Simulation summary

Ga3Sn5 (Pmmm)
functional: r2SCAN meta-GGA
density: 6.958 g/cm³
mean distance to the nearest neighbour: 3.095 Å
lattice constant a: 3.949 Å
lattice constant b: 4.941 Å
lattice constant c: 9.818 Å
mean distance from the Ga site to its 12 nearest neighbours: 3.249 Å

orthorhombic Zr2Au2Al3Ga (Fmmm, no. 69)
functional: r2SCAN meta-GGA
density: 8.684 g/cm³
mean distance to the nearest neighbour: 2.869 Å
lattice constant a: 7.948 Å
lattice constant b: 8.276 Å
lattice constant c: 8.455 Å
mean distance from the Zr site to its 12 nearest neighbours: 2.909 Å

HfTiO4 (P-4m2)
functional: r2SCAN meta-GGA
density: 7.732 g/cm³
mean distance to the nearest neighbour: 1.976 Å
lattice constant a: 3.476 Å
lattice constant c: 5.160 Å
mean distance from the Ti site to its 4 nearest neighbours: 1.953 Å
measured: HfTiO4 (Pbcn): density 7.21 g/cm³

Co2Ni3 (I4/mmm)
functional: DFT (PBEsol)
density: 9.421 g/cm³
lattice constant a: 2.431 Å
mean distance from the Co site to its 12 nearest neighbours: 2.443 Å
measured: Co0.4Ni0.6 (alloy, Fm-3m): density 9 g/cm³ (film, electrodeposited)